First-principles data

2H-SnS$_2$ [P$\bar{3}$m1], +1.6% [11$\bar{2}$0] uniaxial strain by r2SCAN+D3(BJ) -> mean transverse strain ε$_{trans}$ -0.431 %
GaIn$_2$N$_3$ [P$\bar{3}$m1], +1.5% [0001] uniaxial strain by r2SCAN -> mean transverse strain ε$_{trans}$ -0.279 %
In$_4$Se$_3$S [R3m], +1% [11$\bar{2}$0] uniaxial strain by r2SCAN+D3(BJ) -> mean transverse strain ε$_{trans}$ -0.287 %
Nb$_2$Li$_2$Se$_3$S [P3m1], +1.5% [11$\bar{2}$0] uniaxial strain by HSE06 -> mean transverse strain ε$_{trans}$ -0.332 %
Li$_4$OBr$_2$ [I4/mmm], +2.25% [110] uniaxial strain by HSE06 -> mean transverse strain ε$_{trans}$ -0.680 %
Sc3S2 [R-3m], -1.2% uniaxial strain along [0001] by r2SCAN -> mean transverse strain ε$_{trans}$ 0.387 %
Sr4ZnIn [P4/mmm], +2.4% uniaxial strain along [001] by r2SCAN -> mean transverse strain ε$_{trans}$ -0.655 %
AlN [P4$_2$/mnm], -3% [110] uniaxial strain by r2SCAN -> mean transverse strain ε$_{trans}$ 0.606 %
Al$_3$AsSb$_2$ [I$\bar{4}$m2], -1.5% [001] uniaxial strain by r2SCAN -> mean transverse strain ε$_{trans}$ 0.491 %
Al$_3$CoPt$_2$ [P4/mmm], -0.75% [110] uniaxial strain by r2SCAN -> mean transverse strain ε$_{trans}$ 0.280 %
Al$_2$GaScN$_4$ [P3m1], -0.5% [0001] uniaxial strain by r2SCAN -> mean transverse strain ε$_{trans}$ 0.128 %
GaAl2N3 [P-3m1], +1% uniaxial strain along [11-20] by r2SCAN -> mean transverse strain ε$_{trans}$ -0.170 %
palladinite (PdO), +2% [001] uniaxial strain by r2SCAN -> mean transverse strain ε$_{trans}$ -0.926 %
ZnSnBi2 [I-42d], +1.5% uniaxial strain along [001] by r2SCAN -> mean transverse strain ε$_{trans}$ -0.530 %
TiAl3-type InPd$_3$, +0.75% [110] uniaxial strain by r2SCAN -> mean transverse strain ε$_{trans}$ -0.284 %
AlGaSc$_3$N$_5$ [R3m], -1.5% [0001] uniaxial strain by r2SCAN -> mean transverse strain ε$_{trans}$ 0.392 %
Al$_2$GaP$_3$ [P3m1], +2% [0001] uniaxial strain by PBEsol -> mean transverse strain ε$_{trans}$ -0.400 %
Ge3N4 [P31c], +1.2% uniaxial strain along [11-20] by r2SCAN -> mean transverse strain ε$_{trans}$ -0.318 %
NiRu$_2$W [P4/mmm], +2% [001] uniaxial strain by r2SCAN -> mean transverse strain ε$_{trans}$ -0.750 %
PdCu4 [I4/m], +2.25% uniaxial strain along [001] by r2SCAN -> mean transverse strain ε$_{trans}$ -0.911 %
Rh$_4$Zr$_4$Zn$_3$Mg [I4mm], -2.4% [001] uniaxial strain by r2SCAN -> mean transverse strain ε$_{trans}$ 0.805 %
chalcopyrite SnZnP$_2$ [I$\bar{4}$2d], -0.8% [001] uniaxial strain by HSE06 -> mean transverse strain ε$_{trans}$ 0.262 %
MnRe3Ga4Si4 [I4mm], +1.5% uniaxial strain along [110] by r2SCAN -> mean transverse strain ε$_{trans}$ -0.355 %
Al$_3$PSb$_2$ [P3m1], +1.6% [0001] uniaxial strain by r2SCAN -> mean transverse strain ε$_{trans}$ -0.327 %
Zn$_3$Mg$_2$S$_3$Te$_2$ [R3m], +2% [1$\bar{1}$00] uniaxial strain by HSE06 -> mean transverse strain ε$_{trans}$ -0.596 %
SrHgSn [P63mc], +1% uniaxial strain along [0001] by r2SCAN -> mean transverse strain ε$_{trans}$ -0.222 %
LiNbO3-type TiZnO$_3$ [R3c], -1.6% [1$\bar{1}$00] uniaxial strain by r2SCAN -> mean transverse strain ε$_{trans}$ 0.555 %
NbGa3 [I4/mmm], +0.8% uniaxial strain along [001] by r2SCAN -> mean transverse strain ε$_{trans}$ -0.117 %
AlBNP [P3m1], -2% [1$\bar{1}$00] uniaxial strain by r2SCAN -> mean transverse strain ε$_{trans}$ 0.329 %
Sn$_2$Ge$_3$S$_2$Te$_3$ [Cm], +1% [100] uniaxial strain by HSE06 -> mean transverse strain ε$_{trans}$ -0.172 %
Al$_2$GaB$_2$Sb$_5$ [R3m], -1.5% [0001] uniaxial strain by r2SCAN -> mean transverse strain ε$_{trans}$ 0.336 %
tetragonal ZrO$_2$, +2% [001] uniaxial strain by r2SCAN -> mean transverse strain ε$_{trans}$ -0.197 %